{"compound": "amorphous InGaZnO4 of low density (5.53 g/cm³)", "system": "In atom (neighbours O at 2.05, 2.09, 2.10, 2.20 and 2.23 Å; nearest metal Ga at 3.07 Å; 3.52 Å from the defect) at interstitial H (charge 0; as H on metal; nearest metals Zn at 1.7 Å, Zn at 1.7 Å, Ga at 3.0 Å, Zn at 3.3 Å and In at 3.4 Å)", "method": "LAK on r2SCAN geometries", "remark": "a learned potential made the glass; the structure isn't a minimum in HSE06; this form is never the stable one in HSE06", "s-projected atomic spin population (PAW sphere) [electrons]": -0.001, "l = 1 projected spin population in the atom's PAW augmentation sphere [electrons]": -0.001, "atomic d spin population ρd within the PAW radius [electrons]": 0.000}
{"compound": "GeAsSe", "space_group": "Pnna", "system": "selenium-site boron", "method": "HSE06", "remark": "a further charge may be stable", "highest stable charge q [e]": 1}
{"compound": "hydroxylated m-HfO2(-111) with 2.3 terminal and 2.3 bridging OH groups per nm²", "system": "band of the rock of CH3 bonded to C (mixed with the twist of CH2 bonded to C and Zn; wag of CH2 bonded to C and Zn; the lower in wavenumber of 2 such; 2 modes per cell) at the reacting site after the step O-H* + ZnEt2 → O-ZnEt* + C2H6, cell area 1.3 nm²", "method": "r2SCAN+rVV10", "remark": "such values missed their lab check in r2SCAN+rVV10; the product may have lower forms", "harmonic wavenumber of the lowest mode in the band [1/cm]": 926, "upper end of the band's harmonic frequency range [1/cm]": 956}
{"compound": "reaction cyclo[CH2CH2CH2CH2CH]* → cyclo[CH2CH2CH2CHCH]* + H* on Si-terminated C49-TiSi2(021) (axes a < c < b)", "method": "harmonic transition-state theory on optB88-vdW//rev-vdW-DF2", "remark": "the same calculation in rev-vdW-DF2 missed its lab check on barriers; the barrier may be too low, as DFT didn't follow the whole path", "log10 k_fwd (s⁻¹) at 200 °C": -1.8, "log10 k_fwd (s⁻¹) at 300 °C": 0.7, "log10 k_fwd (s⁻¹) at 400 °C": 2.5, "log₁₀(k_−1/s⁻¹), reverse step, per site with θ = 1 for each reacting adsorbate, T = 300 °C": 2.1}
{"compound": "o-HfO2(100)/a-Al2O3 heterostructure", "system": "model's 20 Al atoms bonded to five O in the amorphous Al2O3 in a stack", "method": "PBEsol on HSE06 geometries", "remark": "atoms' shifts narrowly missed their lab check; one small model of the interface; the frozen core made Al's shifts 12% off in test molecules", "average initial-state Al 2p core-level shift relative to the mean binding energy inside the amorphous Al2O3 [eV]": 0.09, "lowest initial-state contribution to the aluminum 2p chemical shift from the mean peak position inside the amorphous Al2O3 [eV]": -0.27, "max initial-state ΔEB(Al 2p) relative to the average EB inside the amorphous Al2O3 [eV]": 0.61}
{"compound": "gas-phase dissociation Ni(CO)3(thf)⁺ → Ni(CO)3⁺ + THF", "system": "thf: tetrahydrofuran", "method": "ωB97M-V//ωB97X-D3(BJ)", "remark": "not checked against measurements; the double hybrid and the other functionals disagree", "energy of dissociation at 0 K [eV]": 1.47}
{"compound": "aqueous cleavage of the Si-O bond of Si(OH)3-OAl(OH)3⁻ (a cluster model of a silicate of Al) by HF", "system": "associative pathway, 3 additional explicit waters, etchant concentration 1 mol/L", "method": "ωB97M-V/C-PCM//B3LYP-D4", "remark": "this method missed its lab check; the change with temperature is unreliable; the metal has fewer neighbors than in many solids, so may react far more easily than its film; the metal may hold too few waters; forms with a further bridge, which can be much lower, were left out", "base-10 logarithm of the per-bond Eyring rate in s⁻¹ at 80 °C and an etchant concentration of 1 mol L⁻¹": 2.2}
{"compound": "cubic diamond (carbon)", "system": "substitutional ruthenium dopant, overall spin moment 1 μB when the defect charge is +1, 0 μB when it is 0", "method": "HSE06 + one-dimensional multiphonon theory", "remark": "other routes probably dominate; such values missed their lab check badly, and real capture can be far faster", "hole capture cross-section σp at 300 K via direct multiphonon emission, defect charge q = 0 before capture [cm²]": 7.4e-21, "hole capture cross-section σp at 150 K via direct multiphonon emission, defect charge q = 0 before capture [cm²]": 1e-20, "hole capture cross-section σp at 450 K via direct multiphonon emission, defect charge q = 0 before capture [cm²]": 6.1e-21, "hole trapping coefficient at 300 K via direct multiphonon emission, trap charge state 0 prior to capture [cm³/s]": 1.1e-13, "activation energy of the hole capture cross section near 300 K for charge state 0 [eV]": -0.01}
{"compound": "CH3CH2CH2* → CH3CH2CH* + H* step on the Al-terminated γ-TiAl(110) slab", "method": "r2SCAN+rVV10//rev-vdW-DF2", "remark": "not checked against measurements; the slab's lower magnetic state isn't used", "reaction energy with each species adsorbed separately [eV]": -0.68}
{"compound": "In-Ga-Zn oxide (amorphous, 1:3:6 metal atomic ratio)", "system": "Zn atom (bonded to 3 O; to 4 O without the defect; 2.38 Å from the defect) at an O vacancy holding one H (charge +1; as H on metal; the missing O was bonded to 1 Ga and 3 Zn; nearest metals Ga at 1.7 Å, Zn at 2.1 Å, Zn at 2.4 Å, Zn at 2.8 Å and Zn at 3.3 Å)", "method": "r2SCAN", "remark": "such values missed their lab check; a learned potential made the glass", "C_Q(⁶⁷Zn) [MHz]": 56.2, "η (EFG)": 0.27}
{"compound": "reaction WF6(g) + SiH2Cl2(g) → W(SiHCl2)F5(g) + HF(g)", "method": "CCSD(T)//ωB97X-D3(BJ)", "remark": "not checked against measurements", "reaction enthalpy ΔHr (298 K) [kJ mol⁻¹]": 154.5}
{"compound": "CH3C(C)CH3* dissociation to CH3C(C)CH2* + H* on the CoAl(110) surface exposing both Al and Co", "method": "rev-vdW-DF2", "remark": "not checked against measurements", "reaction energy with each species adsorbed separately [eV]": -0.07}
{"compound": "loss of H from cyclo[C(CH(CH3)2)CH2CH2C(CH3)CHCH]* to the surface, giving cyclo[C(CH(CH3)2)CHCH2C(CH3)CHCH]* + H*, on Ru(0001)", "method": "harmonic transition-state theory on r2SCAN+rVV10//rev-vdW-DF2", "remark": "the same calculation in rev-vdW-DF2 missed its lab check on barriers", "log10 k_fwd (s⁻¹) at 200 °C": 10.1, "log10 k_fwd (s⁻¹) at 300 °C": 10.7, "log10 k_fwd (s⁻¹) at 400 °C": 11.1, "log₁₀(k_−1/s⁻¹), reverse step, per site with θ = 1 for each reacting adsorbate, T = 300 °C": 1.8, "log10 of the reaction probability per gas-surface collision at 300 °C": 0.0}
{"compound": "hydrogen-passivated Si(100)-2×1 surface with one hydrogen atom on each dimer atom", "system": "etch step (*Si)2(*SiH)CH + H(g) → (*Si)2CH2 + *SiH• (H• breaking the C-Si dimer bond, from the C side; C in place of the reacting Si atom), 1.18 nm² surface cell", "method": "r2SCAN+rVV10", "remark": "its k-points omit Γ, so the gap may be too wide", "highest occupied level of the slab relative to the vacuum level before reaction [eV]": -5.20, "position of the slab's lowest empty level prior to reaction, with the vacuum level set to zero [eV]": -3.56, "top of the slab's occupied states relative to vacuum at the end of the step, with any evolved gas removed [eV]": -5.07, "position of the slab's lowest empty electronic level after the step and loss of any gaseous product (vacuum level set to zero) [eV]": -3.80}
{"compound": "ZB indium phosphide", "system": "germanium–vacancy pair moving on the indium sublattice, path: the lowest for long-range travel, charge -2", "method": "DD-r2SCAN", "remark": "the same calculation in r2SCAN missed its lab check", "lowest principal value of the migration dipole tensor, P_saddle − ⟨P_ground⟩ with the ground state averaged over its orientations (positive when it dilates the lattice) [eV]": -3.8, "intermediate principal value of the saddle-point elastic dipole tensor relative to the orientation-averaged ground state (positive = expansive) [eV]": -2.4, "largest principal value of the saddle-point elastic dipole tensor relative to the orientationally averaged ground-state dipole tensor (positive for lattice expansion) [eV]": 5.2}
{"compound": "Ru_Co defect 0.7 Å beneath the Si-terminated (111) surface of CoSi2", "method": "BEEF-vdW on rescaled rev-vdW-DF2 geometries", "remark": "the same calculation in rev-vdW-DF2 missed its lab check on pure metals; the thin clean slab is slightly more stable with its upper planes slid; reference state: a whole plane shifted sideways, so it may depend on the slab's size", "E_seg (vs. equivalent site 3.8 Å deep, negative when this site is preferred) [eV]": -0.33}
{"compound": "gaseous MoMeCl", "system": "name: chloro(methyl)molybdenum", "method": "CCSD(T)//ωB97X-D3(BJ)", "remark": "not checked against measurements; spin-contaminated", "vertical EA [eV]": 0.88}
{"compound": "O-terminated TiN(111) (1 ML of O on the sites of the next N layer, with H on one third of the O atoms)", "system": "C atom (in C6H19N2Si, which has no bond to the surface; bonded to 3 H and N; C-N 1.49 Å; one of 3 alike) of reacted SiMe2(NMe2)2 (turned into C6H19N2Si (with H from the slab, with no bond to the surface)), surface concentration Γ = 1.08 nm⁻²", "method": "RPBE ΔSCF on r2SCAN+rVV10 geometries", "remark": "not checked against measurements; an idealized termination; other products may be lower; the hole is probably overscreened in this small cell; a charge-transfer final state, so the main line may lie higher", "C 1s core-electron binding energy shift (ΔCEBE) from C attached to 3 H and one N in an isolated SiMe2(NMe2)2 molecule after adding the work function of the surface without adsorbate [eV]": -0.25}
{"compound": "SiCl* → Cl* + Si* on Mo(111)", "method": "harmonic transition-state theory on rev-vdW-DF2", "remark": "this method missed its lab check on barriers; no saddle was found on the path", "log10 k_fwd (s⁻¹) at 200 °C": 13.0, "log10 k_fwd (s⁻¹) at 300 °C": 13.1, "log10 k_fwd (s⁻¹) at 400 °C": 13.1, "log₁₀(k_−1/s⁻¹), reverse step, per site with θ = 1 for each reacting adsorbate, T = 300 °C": 2.0}
{"compound": "[Sn(C6H5N3)(OH)(H2O)2]+ in aqueous media", "system": "distorted seesaw, singlet, ligand bound by 1 ring N, protonated at ring N; ligand, in any protonation state: benzotriazole", "method": "B3LYP-D4/C-PCM with no outer waters", "length of the O–H bond to the most positive H atom [angstrom]": 0.972, "zero point energy EZP [kJ mol⁻¹]": 443.9, "coordination number of Sn": 4}
{"compound": "pristine MgO(100) after adsorption of 17.0 HF/nm²", "system": "1.41 nm² surface cell", "method": "r2SCAN+rVV10", "remark": "a rebuilt layer, which a real surface needn't reach; from a provisional projection", "mean ICOHP per F-Mg bond, added F with 3 Mg neighbors [eV]": -1.22, "ICOBI bond index of the F–Mg bonds, averaged over added F with Mg coordination number 3": 0.10}
{"compound": "dissociative (e,2e) reaction of gas-phase TiOCl2 leading to neutral TiOCl and the Cl⁺ ion", "method": "PBE0-D3(BJ)//ωB97X-D3(BJ)", "remark": "not checked against measurements", "thermodynamic threshold energy at 0 K [eV]": 17.48}
{"compound": "amorphous Al2O3 with 7.2 OH per nm²", "system": "reaction O-H* + MoO2Cl2 → O-MoO2Cl* + HCl at a full inhibitor layer of iodoethane (bound by EtI + H* → C2H5* + HI; 4.5 per nm²), 1.11 nm² cell, gas at 10 Pa", "method": "transition-state theory on rev-vdW-DF2//r2SCAN+rVV10", "remark": "not checked against measurements; a higher saddle may lie on the way; an unconfirmed saddle; one patch of a glass that a learned potential made; the slab has a lower form; with estimated vibrations", "Arrhenius activation energy of the surface reaction starting from the adsorbed state at 400 °C [eV]": 0.51, "log10 of the surface reaction rate constant relative to the adsorbed state, k in s⁻¹, T = 400 °C": 9.4, "log10 of the reverse rate constant in s⁻¹ at 400 °C": 12.6, "log10 of the fraction of impinging molecules that react at 400 °C": -2.9}
{"compound": "rutile TiO2 with 2 Ti replaced by Al and 1 oxygen vacancy in a supercell of 16 formula units", "system": "lowest arrangement found, (001) film at 0% biaxial strain, space group Fmm2", "method": "LDA", "remark": "not checked against measurements", "strain energy E_strain relative to the zero-stress cell [meV per formula unit]": 0.0, "⟨σ∥⟩ (tension positive) [GPa]": 0.0}
{"compound": "wurtzite gallium nitride", "space_group": "P6_3mc", "system": "nitrogen-on-gallium antisite, overall spin moment 1 μB when the defect charge is +1, 0 μB when it is 0", "method": "HSE06", "remark": "from an extrapolated curve; such barriers missed their lab check, and real ones can be far lower", "classical activation energy for hole capture at charge 0, from the CC diagram [eV]": 0.70}
{"compound": "In-Ga-Zn oxide (amorphous, 10:1:1 metal atomic ratio)", "system": "In atom (bonded to 6 O at 2.09 to 2.28 Å), defect-free, melt-quenched sample 4", "method": "LAK on r2SCAN geometries", "remark": "such values missed their lab check, which had only other elements; a learned potential made the glass", "C_Q (e²qQ/h) of ¹¹⁵In [MHz]": 186}
{"compound": "amorphous In-Ga-Zn oxide (In:Ga:Zn = 1:1:2)", "system": "O atom (bonded to 1 In, 1 Ga and 2 Zn at 1.89 to 2.49 Å), defect-free, quenched sample 2", "method": "r2SCAN", "remark": "such values missed their lab check; a learned potential made the glass", "¹⁷O quadrupole coupling C_Q (eQV_zz/h) [MHz]": 4.15, "η (EFG)": 0.33}
{"compound": "thermal ALD of MoSi2 on Si-terminated tetragonal MoSi2(112) from MoBr4, then SiH4, then H2", "system": "doses: 10 Pa for 2 s then 100 Pa for 10 s then 100 Pa for 10 s, with 5 s purges", "method": "a mean-field microkinetic model on rev-vdW-DF2 (worse than guessing on published processes)", "remark": "this model missed its lab check; growth from the precursor alone may be false; some by-products' volatility is assumed; saturation is unsure, as dense layers rebuild the surface; no growth of MoSi2; that may be false, as this functional puts deposition too far uphill; not yet steady", "net number of Mo atoms deposited per unit area per cycle at 200 °C [atoms/nm²]": 0.023, "net number of Si atoms deposited per unit area per cycle at 200 °C [atoms/nm²]": 0.0070}
{"compound": "RuAl (ruthenium aluminide)", "space_group": "Pm-3m", "system": "Mo randomly substituted for Al, 6.1 defects per 100 lattice sites, i.e. 12% of the Al sublattice, static lattice, directionally averaged", "method": "PBEsol + Kubo-Greenwood", "remark": "not checked against measurements", "ρ0 [μΩ cm]": 36.1, "ρ_res/c (c = defect concentration) [μΩ cm per % of sites]": 5.9}
{"compound": "SiH3CH2CHCH2(ads) → SiH2CH2CHCH2(ads) + H(ads) on Si-terminated NiSi2(111)", "method": "RPBE//rev-vdW-DF2", "activation barrier relative to the adsorbed reactant [eV]": 1.00, "transition-state energy referenced to the vapour-phase reactant [eV]": 0.76}
{"compound": "oxygen vacancy in TiN(001)/monoclinic HfO2(010)/TiN(001) capacitor stack with 3.7 nm⁻² of additional oxygen", "system": "3-fold Hf-coordinated site in m-HfO2, 4.7 Å from the electrode's outermost plane at interface 1, 9.4×10¹³ cm⁻²", "method": "HSE06", "remark": "one site in one model; includes a wider rearrangement of the stack; not checked against measurements", "defect formation energy at the electrode Fermi level, referenced to O2 molecules [eV]": 4.63, "ΔE_scav for this O taking an inner N site of the electrode, with the N displaced towards or into the interface, negative if favorable [eV]": 5.66, "oxygen scavenging energy of this site, with the O filling an existing N vacancy of the electrode (negative = favorable) [eV]": 0.83, "ΔE for O transfer from this site to the nearest interface (negative = exothermic) [eV]": 2.48}
{"compound": "Nb", "space_group": "Im-3m", "system": "jump of one solute Mg atom into a neighboring Nb vacancy, 2.86 Å jump with fractional vector 0.5, 0.5, 0.5", "method": "r2SCAN", "remark": "not checked against measurements", "migration barrier [eV]": 0.60}